Simulation summary

PET-MAD-S 1.6 (machine-learned potential) gives paraelectric LN (ε = +3% along [1-100], all other strain components zero) an energy relative to the unstrained structure of 7.717 meV/atom and an axial stress under uniaxial loading (tensile positive) of 7.586 GPa.

PBE+D3(BJ) predicts that trigonal BrCl₃Zn₂ (No. 156) has a hole effective mass (harmonic mean over directions) of 0.808 mₑ, an isotropic shear modulus μ (Hill approximation) of 11.73 GPa, a Young's modulus E in the Hill approximation of 30.42 GPa, an elastic tensor component C11 of 71.85 GPa and an elastic tensor component C12 of 31.09 GPa.

DFT-HSE06 gives a two-dimensional crystal of BiSbSe₂Te (uniaxially strained by +2% along a shortest lattice vector) a calculated minimum direct band gap of 1.592 eV.

HSE06@PBE gives a two-dimensional crystal of PtS₂Se₂Zr (uniaxially strained by +1.5% along a shortest lattice vector) a calculated band-gap energy of 1.23 eV.